{"compound": "ZrO2", "space_group": "P42/nmc", "system": "(100) surface, 9.1 Å film", "method": "DFT-LDA", "E_vac − E_VBM [eV]": 5.48}